Simulation summary

tetragonal CuAl₂ (copper dialuminide) (I4/mcm), germanium atoms randomly occupying aluminum lattice sites, 18% of Al sites, equivalent to 11.9 per 100 total lattice sites
functional: r²SCAN on PBEsol geometries
estimated relative weight of Cu states in the Fermi-level PDOS: 50 %
estimated relative weight of Al states in the Fermi-level PDOS: 34 %
estimated relative weight of Ge states in the Fermi-level PDOS: 16 %

cubic Rh (metallic rhodium) (Fm3̄m), vanadium atoms randomly occupying rhodium lattice sites, c = 12.0/100 per lattice site
functional: r²SCAN on PBEsol geometries
estimated relative weight of Rh states in the Fermi-level PDOS: 90 %
estimated relative weight of V states in the Fermi-level PDOS: 10 %

cubic Al (aluminium) (Fm3̄m), indium atoms randomly occupying aluminum lattice sites, c = 25.0/100 per lattice site
functional: r²SCAN on PBEsol geometries
remark: a cell changed shape, which a film might not allow
estimated relative weight of Al states in the Fermi-level PDOS: 48 %
estimated relative weight of In states in the Fermi-level PDOS: 52 %